PBE+D3(BJ) gives monoclinic SnPtSe4 (space group C2/m, #12) a shortest distance from Se to its first shell of neighbours of 2.523 Å and a longest distance from Se to its first shell of neighbours of 2.713 Å.

PBE+D3(BJ) predicts that ZrTiS2Se2 (space group Pm) has a shortest distance from Se to its first shell of neighbours of 2.570 Å and a longest distance from Se to its first shell of neighbours of 2.675 Å.

r²SCAN gives monoclinic Ge7Se6Te (space group C2/m, #12) (at 1.5 GPa) (remark: doubtful) a shortest distance from Se to its first shell of neighbours of 2.741 Å and a longest distance from Se to its first shell of neighbours of 2.871 Å.

PBE+D3(BJ) gives monoclinic ordered W0.25Mo0.75SSe (space group Pm, #6) a shortest distance from Se to its first shell of neighbours of 2.522 Å and a longest distance from Se to its first shell of neighbours of 2.534 Å.